Q: What does DD-PBE0 on HSE06 geometries give for the point defect K(Al) in wurtzite aluminum nitride in #186 (charge -1, spin 1/2, about Cs symmetry, nucleus: Al with 4 N at 1.87 to 1.91 Å, 1.91 Å from the atom with the most spin)?
A: The ²⁷Al quadrupolar coupling constant is 7.27 MHz and the N↑ − N↓ in the atom's Voronoi cell is 0.002 electrons.

Task: estimate the rev-vdW-DF2 result for an ordered monolayer of the alkyne C14H26 (R-C≡CH → RCC* + ½ H2, R = dodecyl) on clean Pt(111) single-crystal surface (Γ = 3.75 molecules nm⁻², 1/cell) (remark: this kind of calculation missed its lab check).
Answer: adlayer thickness from the outermost atom of the uncoated surface to that of the adsorbates, disregarding hydrogen 12.3 Å

Task: estimate the TASK result for the hydrogen interstitial (H_i) in the vicinity of the interface between HfO2/SiO2 and Si0.75Ge0.25(001) coherently strained to silicon (3.7 Å into the Si0.75Ge0.25 from interface 1, the upper (001) face of Si0.75Ge0.25 against SiO2, bonded to 2 Si at charge +1, bonded to 1 Si at charge -1) (remark: one site in one model; the same calculation in HSE06 missed its lab check).
Answer: effective U for charge state 0 0.24 eV

Task: estimate the RPBE on r2SCAN+rVV10 geometries result for (111)-oriented polar orthorhombic Hf0.5Zr0.5O2 (space group Pca2_1) between short-circuited (0001)-oriented ruthenium electrodes (6 cation planes thick, ordered alloy, hcp Ru strained to fit the film, abrupt single-domain model, polarization counted from cubic fluorite, with Hf in place of all the outermost cations at its top interface, polarized toward the top interface) (remark: the same calculation in HSE06 missed its lab check).
Answer: Schottky barrier for electrons Φ_Bn (P away from the contact) 1.62 eV, electron Schottky barrier height with polarization pointing toward the interface 1.70 eV, hole Schottky barrier height with polarization pointing away from the interface 2.50 eV and hole Schottky barrier height with polarization pointing toward the interface 2.42 eV

Q: What does RPBE give for a single Mo adatom on Al(111) with Pb in a quarter of its top layer (remark: not checked against measurements; the adatom is metastable, as it's lower once it enters or rearranges the surface; functionals disagree on its spin; the added element's arrangement is assumed)?
A: The activation energy for adatom hopping along the easiest direction is 0.749 eV.

Q: What does PBEsol on HSE06 geometries give for Nb on Ga's site in beta-Ga2O3 in C2/m (charge +1, spin 1/2, on the Ga site with 6 O at a mean 2.00 Å, about Cs symmetry, nucleus: Nb with 6 O at 1.97 to 2.14 Å, part of the defect and with the most spin)?
A: The N↑ − N↓ in the atom's Voronoi cell is 0.701 electrons.

Q: What does r²SCAN give for the point defect Ru(Al) in ordered In0.5Al0.5P in #115 (remark: this charge state isn't settled)?
A: The d_NN(Ru–P) at q = -1 is 2.33 Å, the off-center distance of the Ru dopant, charge state -1 is 0.00 Å, the d_NN(Ru–P) at q = -2 is 2.33 Å and the off-center distance of the Ru dopant, charge state -2 is 0.01 Å.

Q: What does HSE06-D3(BJ)//r2SCAN+rVV10 give for the reaction O-H* + InMe3 → O-InMe2* + CH4 (first ligand exchange) on trimethylsilylated α-cristobalite SiO2(101), with 2.4 OSiMe3 and 2.4 OH per nm² (calculated in a cell of 1.63 square nanometers) (remark: r2SCAN+rVV10 missed its lab check on barriers)?
A: The E(TS) − E(adsorbed reactants) is 0.76 eV, the relative energy of the TS (separated reactants = 0) is 0.07 eV, the E(TS) − E(adsorbed products) is 1.43 eV and the overall ΔE‡ including the desorption step (greatest rise from any state to any that follows it) is 0.76 eV.